With HSE06, we obtain for a Pd dopant on a Ga site in GaAs (gallium arsenide) (charge 0, spin 3/2, about Td symmetry, nucleus: Ga with 4 As at 2.45 Å, 8.01 Å from the atom with the most spin, mean of 12 alike) (remark: the ground state is unsure) a ∫(ρ↑ − ρ↓) dV over the atom's Voronoi cell of 0.007 electrons, a spin-up minus spin-down s occupation in the atom's PAW sphere of 0.001 electrons, a net p-electron spin within the atom's projector augmented-wave sphere of 0.005 electrons and a d contribution to the site's PAW-sphere spin magnetisation of 0.001 electrons. Calculations on a free-standing 4 nm thick (111) film of Co (space group Fm-3m) (20 atomic layers) with r2SCAN on rescaled PBEsol geometries (remark: not checked against measurements) yield an energy per atom relative to the bulk crystal at 0 K of 0.080 eV atom⁻¹ and a surface excess energy based on nominal area at 0 K of 2.39 J m⁻². With LAK on r2SCAN geometries, we obtain for an In atom (bonded to 5 O at 2.05 to 2.37 Å) in amorphous InGaZnO4 (cooled at 3 K/ps) (defect-free, quenched sample 6) (remark: such values missed their lab check, which had only other elements; a learned potential made the glass) a ¹¹⁵In quadrupole coupling C_Q (eQV_zz/h) of -257 MHz. Calculations on the reaction YCl3(CH3CN)* + CH3CN(g) → YCl3(CH3CN)2* at a top Y atom (originally bonded to 5 O) on bare bixbyite Y2O3(111) (1.94 nm² cell) with ωB97M-V//r2SCAN+rVV10 (remark: not checked against measurements; a state may be metastable) yield an energy of reaction for ligand uptake of -0.44 eV. Calculations on a Zn atom (bonded to 4 O; 3.99 Å from the defect) at an O vacancy with one H 2.6 Å away (charge -1; as H on metal; the missing O was bonded to 1 Ga and 3 Zn; the metals nearest to the vacant site are Ga at 1.5 Å, Zn at 1.7 Å, Zn at 1.8 Å, Zn at 3.0 Å and Ga at 3.3 Å) in amorphous 1:3:2 indium-gallium-zinc oxide with r2SCAN (remark: not checked against measurements; a learned potential made the glass; metals trap two of the electrons, and in HSE06 such forms are almost never as stable as charge +1; without the cell's charged background, about 0.2 eV higher per unit of positive charge; with the core hole its sign may differ) yield an initial-state ΔBE(Zn 1s) vs. the Zn mean in the defect-free film of -0.46 eV and an initial-state ΔBE(Zn 1s) vs. the same atom without the defect of -0.47 eV. Calculations on the reaction CH3* → CH2* + H* on Al/Co-terminated CoAl(110) with 7.7 CH3 per nm² preadsorbed (in-plane cell area 0.91 nm²) with RPBE//rev-vdW-DF2 yield a reverse reaction barrier with respect to separately adsorbed products of 0.36 eV and a transition-state energy relative to that on the clean surface, both referenced to the gas phase of 1.21 eV. With harmonic transition-state theory on RPBE//rev-vdW-DF2, we obtain for the reaction AlCpCl2* → AlCl2* + (Cp)* on Al-terminated NiAl(100) (remark: an adsorbate's ring lies on the surface, and has nearly left its metal) a 200 °C forward rate constant, log10(k/s⁻¹) of 12.6, a 300 °C forward rate constant, log10(k/s⁻¹) of 12.7 and a 400 °C forward rate constant, log10(k/s⁻¹) of 12.9. Calculations on a Nb dopant on a Hf site paired with a Si dopant on a Hf site in m-hafnium oxide (N↑ − N↓ equivalent to 1 μB at q = +2 and 0 μB at q = +1) with DD-r2SCAN (remark: the same atoms are lower as another defect; such barriers missed their lab check, and real ones can be far lower) yield a classical electron capture barrier at charge +2 from the configuration coordinate diagram of 2.47 eV. With r2SCAN+rVV10, we obtain for a C atom (in C5H7O2; bonded to O and 2 C; one of 2 alike) of reacted acetylacetone (enol) (split into C5H7O2 (on Al) and H (on O)) on hydroxylated α-Al2O3(1-102) substrate with 4.1 × 10¹⁴ terminal and 4.1 × 10¹⁴ bridging OH groups per cm² (at a coverage of 0.82/nm²) (remark: other products may be lower) a d(C–O) of 1.28 Å, a d_min(C–C) of 1.42 Å, a longest C-C bond distance of 1.51 Å and a z − z(top heavy atom of the adsorbate-free surface) of 1.3 Å. With r2SCAN, we obtain for substitutional Mn on the In site at the In core of the undissociated 60° dislocation in InP (indium phosphide) (space group No. 216) (Burgers vector 1/2⟨110⟩, line along ⟨110⟩, glide plane (111), core structure: glide set, with a 5/7 ring and a single period, one defect per 16.7 Å of line) (remark: this method missed its lab check in Si) an Eb to the dislocation (q = 0, Eb > 0 attractive) of 0.55 eV. Calculations on a Cd vacancy in CdTe (cadmium telluride) (N↑ − N↓ equivalent to 1 μB at q = -1 and 0 μB at q = -2) with HISS (remark: one charge is never the lowest (negative U); such barriers missed their lab check, and real ones can be far lower) yield a classical electron capture barrier at charge -1 from the configuration coordinate diagram of 0.45 eV. Calculations on the band of the antisymmetric deformation of GeH3 bonded to Ge (4 modes per cell) at the reacting site after the step Ge2H6(g) → GeH3* + GeH3* (at the two atoms of one dimer (bare Ge and bare Ge)) on (001) face of germanium (2×1 structure, rest of the surface covered with H) (in-plane cell area of 2.6 nm²) with PBEsol (remark: not checked against measurements; the product may have lower forms; rough, from few k-points) yield an IR intensity per cell summed over both in-plane directions of 270 km/mol.